Calculations on rhombohedral Ba₈Cl₄NP₃ (R-3m) with HSE06 yield a computed band gap with spin-orbit coupling of 1.71 eV. Calculations on tetragonal Au₂NbZn (P4/mmm) with r2SCAN yield a computed band gap with spin-orbit coupling of 0.00 eV. With r2SCAN, we obtain for monoclinic Ag₅Au₆Pd (C2/m) a computed band gap with spin-orbit coupling of 0.00 eV. Calculations on monoclinic AuI₂ (C2/m) with r²SCAN+rVV10 yield a computed band gap with spin-orbit coupling of 0.00 eV. With r²SCAN+rVV10, we obtain for hexagonal AuBiCa (P6₃mc) a computed band gap with spin-orbit coupling of 0.00 eV. With HSE06, we obtain for LuOsPO (P4/nmm) a computed band gap with spin-orbit coupling of 0.00 eV. Calculations on tetragonal BiGe₅La₈ (I-4) with r2SCAN yield a computed band gap with spin-orbit coupling of 0.00 eV. With HSE06, we obtain for PbBi2RuO8 (P2/m) a computed band gap with spin-orbit coupling of 0.00 eV. Calculations on tetragonal BiPd₉V₂ (P4/mmm) with r2SCAN yield a computed band gap with spin-orbit coupling of 0.00 eV. Calculations on VPd5Pt2 (Pbam) with r2SCAN yield a computed band gap with spin-orbit coupling of 0.00 eV. Calculations on Ta4InAlC2 (P-6m2) with r2SCAN yield a computed band gap with spin-orbit coupling of 0.00 eV. Calculations on Tl3Cr2SbSe6 (C2/m) with r²SCAN+rVV10 yield a computed band gap with spin-orbit coupling of 0.00 eV. With HSE06, we obtain for monoclinic Ba₃LaO₁₂V₃ (Cm) a computed band gap with spin-orbit coupling of 4.97 eV. With HSE06, we obtain for rhombohedral Bi₂HfSr (R-3m) a computed band gap with spin-orbit coupling of 0.00 eV. Calculations on tetragonal Fe₅Ir (P4/mmm) with r2SCAN yield a computed band gap with spin-orbit coupling of 0.00 eV. With r2SCAN, we obtain for tetragonal CuIrSc₂ (P4/mmm) a computed band gap with spin-orbit coupling of 0.00 eV. Calculations on orthorhombic AuScSnTe₃ (Cmcm) with HSE06 yield a computed band gap with spin-orbit coupling of 0.00 eV. With HSE06, we obtain for tetragonal IrNPdSr₂ (P4/mmm) a computed band gap with spin-orbit coupling of 0.00 eV. Calculations on V14WFe (Cmmm) with r2SCAN yield a computed band gap with spin-orbit coupling of 0.00 eV. With HSE06, we obtain for rhombohedral BiLuO₂ (R-3m) a computed band gap with spin-orbit coupling of 0.00 eV. With r²SCAN+rVV10, we obtain for orthorhombic CuRbScTe₃ (Cmcm) a computed band gap with spin-orbit coupling of 0.00 eV. Calculations on rhombohedral B₂CaPdPt₆Sr₂ (R-3m) with r2SCAN yield a computed band gap with spin-orbit coupling of 0.00 eV. Calculations on orthorhombic CoRhSb₂ (Pnnm) with r2SCAN yield a computed band gap with spin-orbit coupling of 0.00 eV. With r2SCAN, we obtain for tetragonal CrMoW₂ (P4/mmm) a computed band gap with spin-orbit coupling of 0.00 eV.